{"formula": "Si0.5Ge0.5(100) with coadsorbed OH (on every dimer Si) and H (on every dimer Ge) in an alternating-side pattern along the row", "case": "etch step (*Ge)2(*GeH)Si(OH) + HF(g) → (*Ge)2(*GeH)SiF + H2O(g) (HF replacing OH), Si center, neighbors before reaction O (1.66 Å), Ge (2.39 Å), Ge (2.39 Å) and Ge (2.46 Å), scission of the 1.66 Å bond, 1.22 nm² cell", "xc": "HSE06-D3(BJ)//r2SCAN+rVV10 with a CCSD(T) cluster correction", "remark": "r2SCAN+rVV10 missed its lab check on barriers; one random arrangement of the alloy", "activation barrier relative to the adsorbed reactants [eV]": 1.30, "barrier height relative to the separated reactants [eV]": 0.72, "E(TS) − E(adsorbed products) [eV]": 1.50}
{"formula": "wurtzite AlN", "sg": "P63mc", "case": "W on Al's site", "xc": "r2SCAN", "tungsten Bader net charge at a total defect charge of +3 [e]": 2.58, "tungsten Bader net charge at a total defect charge of +2 [e]": 2.29, "tungsten Bader net charge at a total defect charge of +1 [e]": 1.95, "tungsten Bader net charge at a total defect charge of -1 [e]": 1.03, "tungsten Bader net charge at a total defect charge of -2 [e]": 0.64}
{"formula": "a-HfO2 (6.7 OH/nm²)", "case": "reaction O-H* + HfCl4 → O-HfCl3* + HCl at a full inhibitor layer of trimethoxy(propyl)silane (bound by Si(nPr)(OMe)3 + H* → SiC5H13O2* + CH4O; 2.5 per nm²), less one molecule per cell,, lateral cell area 1.19 nm², under 10 Pa of gas", "xc": "transition-state theory on optB88-vdW//r2SCAN+rVV10", "remark": "not checked against measurements; one patch of a glass that a learned potential made; with estimated vibrations", "log10(net TOF / s⁻¹) at 150 °C, without competing reactions": 3.7, "log10(net TOF / s⁻¹) at 250 °C, without competing reactions": 4.1, "log10(net TOF / s⁻¹) at 350 °C, without competing reactions": 4.1}
{"formula": "CCHCO on the (111) surface of copper", "xc": "rev-vdW-DF2", "d_min(C–Cu), adsorbate C to surface Cu [Å]": 1.92, "longest C–C bond in the adsorbed species [Å]": 1.42, "d_C–H of the adsorbed species [Å]": 1.09, "d_C–O of the adsorbed species [Å]": 1.16}
{"formula": "gaseous ZrH3", "case": "name: zirconium trihydride", "xc": "ωB97M-V//ωB97X-D3(BJ)", "remark": "not checked against measurements", "IP_vert [eV]": 7.65, "adiabatic ionisation energy [eV]": 7.41, "vertical electron affinity [eV]": 0.51}
{"formula": "gaseous Sc(MeCp)3", "case": "name: tris(methylcyclopentadienyl)scandium", "xc": "ωB97M-V//ωB97X-D3(BJ)", "remark": "not checked against measurements", "IP_vert [eV]": 6.77, "adiabatic ionisation energy [eV]": 6.62, "vertical electron affinity [eV]": 0.27, "adiabatic electron affinity [eV]": 0.57, "vertical detachment energy of the anion [eV]": 0.59}
{"formula": "interstitial C near the SiO2/4H-SiC interfaces on both polar faces", "case": "0.5 Å into the 4H-SiC from interface 1, the Si face, (0001), of 4H-SiC against SiO2, bonded to 2 C + 1 Si at charge +2, bonded to 1 C + 3 Si at charge -2", "xc": "r2SCAN", "remark": "one site in one model; the same calculation in HSE06 missed its lab check", "effective Hubbard correlation energy U of the defect at charge +1 [eV]": 0.63}
{"formula": "single Sn atom on freestanding single-vacancy (SV) graphene, one C atom removed", "xc": "RPBE on r2SCAN+rVV10 geometries", "remark": "not checked against measurements", "through-plane migration barrier across the sheet from the landing site [eV]": 4.80}
{"formula": "interstitial C at the asymmetric 61.9° grain boundary (1 -5 5)/(-7 -1 1) (Σ17) in fluorite CoSi2", "case": "site ranked 97 of 107 from the most stable by a learned potential, 0.99 solute atoms per nm²", "xc": "r2SCAN", "remark": "not checked against measurements", "impurity segregation energy measured from its most stable position in bulk CoSi2 (negative if trapped) [eV]": 1.06}
{"formula": "gas-phase reaction Y(iBu)Cl2 → YCl2 + iBu", "xc": "a collision-limit estimate on PBE0-D3(BJ)", "remark": "not checked against measurements", "upper limit of log10 k∞ (k∞ in s⁻¹) at 200 °C": -10.7, "upper limit of log10 k∞ (k∞ in s⁻¹) at 300 °C": -5.4, "upper limit of log10 k∞ (k∞ in s⁻¹) at 400 °C": -1.6}
{"formula": "interface between Ta-terminated rocksalt TaN(111) and fcc Rh(111)", "case": "stacking from bottom to top, 3:4 coincidence cell, strain ≤ 0.1%, close-packed rows rotated by 30° from one crystal to the next", "xc": "PBEsol + SOC + Landauer transport", "remark": "the same calculation in r2SCAN missed its lab check on sharp joins of pure metals; an idealized interface", "area-specific resistance [fΩ m²]": 0.981, "mean probability of reflection for electrons arriving from the underlying TaN [%]": 58.7, "average probability that an electron coming from the upper Rh is reflected [%]": 69.6, "ballistic Landauer conductance per unit area [×10¹⁵ S/m²]": 0.6542}
{"formula": "the gas-phase dissociation NEtMe⁺ (rearranged) → MeN=CH2 + CH3⁺", "case": "parent molecule: ethylmethylaminyl radical", "xc": "ωB97M-V//ωB97X-D3(BJ)", "remark": "not checked against measurements", "D(0 K) [eV]": 5.58}